{"compound": "gas-phase ligand exchange WH2Cp2 + Al(C2H5)3 → WH(C2H5)Cp2 + AlH(C2H5)2", "method": "PBE0-D3(BJ)//ωB97X-D3(BJ)", "remark": "not checked against measurements", "reaction enthalpy at 298 K [kJ/mol]": 66.1}
{"compound": "Ir(CO)4 + NH3 abstraction channel of the gas-phase IrH(CO)4 + NH2 reaction", "method": "r2SCAN-D4//ωB97X-D3(BJ)", "remark": "the same calculation in ωB97M-V missed its lab check on transition metals' reaction enthalpies; strong spin-orbit coupling is left out", "reaction enthalpy at 298 K [kJ/mol]": -137.1}
{"compound": "gas-phase reaction Hf(MeCp)2(CH3)2 + Si(OH)(CH3)(OSiH3)2 → Hf(OSi(CH3)(OSiH3)2)(MeCp)2(CH3) + CH4", "system": "second reactant: a molecular model of a silanol beside a methyl; surface modeled: a low-k organosilicate", "method": "r2SCAN-D4//ωB97X-D3(BJ)", "remark": "not checked against measurements", "reaction enthalpy at 298 K [kJ/mol]": -211.8}
{"compound": "the gas-phase ligand exchange Ru(CH3)Cp(CO)2 + AlCl3 → Ru(CH3)Cl(CO)2 + AlCpCl2", "method": "PBE0-D3(BJ)//ωB97X-D3(BJ)", "remark": "not checked against measurements", "reaction enthalpy at 298 K [kJ/mol]": 155.4}
{"compound": "bimolecular gas-phase exchange W(CH3)6 + GeH4 → WH(CH3)5 + GeH3CH3", "method": "ωB97M-V//ωB97X-D3(BJ)", "remark": "not checked against measurements", "reaction enthalpy at 298 K [kJ/mol]": -29.5, "Gibbs energy of reaction at 100 °C and 1 bar [kJ/mol]": -41.3, "Gibbs energy of reaction at 200 °C and 1 bar [kJ/mol]": -44.4, "Gibbs energy of reaction at 300 °C and 1 bar [kJ/mol]": -47.4, "Gibbs energy of reaction at 400 °C and 1 bar [kJ/mol]": -50.3}
{"compound": "protonolysis reaction RuH3F2(g) + H2(g) → RuH4F(g) + HF(g)", "method": "PW6B95-D3(BJ)//ωB97X-D3(BJ)", "remark": "the same calculation in ωB97M-V missed its lab check on transition metals' reaction enthalpies", "reaction enthalpy at 298 K [kJ/mol]": -9.1}
{"compound": "gas-phase protolysis Ni(CH2CHCH2)Cp + HBr → Ni(CH2CHCH2)Br + CpH", "method": "ωB97M-V//ωB97X-D3(BJ)", "remark": "this method missed its lab check on transition metals' reaction enthalpies", "reaction enthalpy at 298 K [kJ/mol]": 30.3, "Gibbs energy of reaction at 100 °C and 1 bar [kJ/mol]": 14.0, "Gibbs energy of reaction at 200 °C and 1 bar [kJ/mol]": 9.8, "Gibbs energy of reaction at 300 °C and 1 bar [kJ/mol]": 5.9, "Gibbs energy of reaction at 400 °C and 1 bar [kJ/mol]": 2.1}
{"compound": "gas-phase oxidative addition Rh(acac)(cod) + CH4 → RhH(acac)(CH3)(cod)", "system": "acac: acetylacetonate, cod: 1,5-cyclooctadiene", "method": "ωB97M-V//ωB97X-D3(BJ)", "remark": "this method missed its lab check on transition metals' reaction enthalpies; a species has a lower, rearranged form", "reaction enthalpy at 298 K [kJ/mol]": 107.4, "Gibbs energy of reaction at 100 °C and 1 bar [kJ/mol]": 158.1, "Gibbs energy of reaction at 200 °C and 1 bar [kJ/mol]": 171.8, "Gibbs energy of reaction at 300 °C and 1 bar [kJ/mol]": 185.3, "Gibbs energy of reaction at 400 °C and 1 bar [kJ/mol]": 198.6}